When CaAlSiH (P3m1) (-2% biaxial strain in the (0001) plane) is calculated with LDA (remark: doubtful: the gap is so narrow that the bands may be inverted), the average electron effective mass is 0.38 m_e.